Simulation summary

Q: What does GGA-PBEsol give for hexagonal bismuth gallium indium sulfide (Bi₂GaInS₆) (P6̄m2, hexagonal) (+3% uniaxial strain parallel to [0001])?
A: The mean transverse strain is -1.060 %.

Task: estimate the PBE+D3(BJ) result for trigonal In₈Te₃Se₃S₂ (P3m1, trigonal) (+2.4% uniaxial strain parallel to [11̄00]).
Answer: mean transverse strain -0.629 %

Q: What does GGA-PBEsol give for WMoN2 (P63/mmc) (+1.5% uniaxial strain along [0001])?
A: The mean transverse strain is -0.380 %.

Q: What does GGA-PBE give for w-AlN (-3% uniaxial strain parallel to [112̄0])?
A: The mean transverse strain is 0.696 %.